Simulation summary

bare Cu(111), reaction Hf(NMe2)4 → C8H23HfN4* + H* (by C-H scission; Hf(NMe2)4 = tetrakis(dimethylamido)hafnium) at a full inhibitor layer of ethanethiol (bound by EtSH → C2H5S* + ½ H2; 6.1 per nm²), less one molecule per cell,, 1.48 nm² cell | r2SCAN+rVV10 (remark: an unconfirmed saddle) | reacting C-H distance at the transition state: 1.90 Å | reacting H-Cu distance at the transition state: 1.73 Å | reacting C-Cu distance at the transition state: 3.11 Å